CrIr3 (No. 221), -0.75% uniaxial strain along [111] | r²SCAN | net moment: 0.33 μB per atom
ordered Mo0.75W0.25O3 (No. 8), +1% biaxial strain in the (001) plane | r²SCAN+rVV10 (remark: doubtful) | mean electron mass: 1.05 electron masses
platinum ditelluride (No. 205) | PET-MAD-S 1.6 (machine-learned potential) | shear modulus (Hill average): 9.30 GPa | Young's modulus (Hill average): 26.93 GPa | elastic constant C11: 94.21 GPa | elastic constant C12: 83.05 GPa | elastic constant C44: 13.09 GPa | Poisson's ratio (Hill average): 0.448
Cr2Ir3Cu (No. 123) | SevenNet-0 (machine-learned potential) | bulk modulus: 233 GPa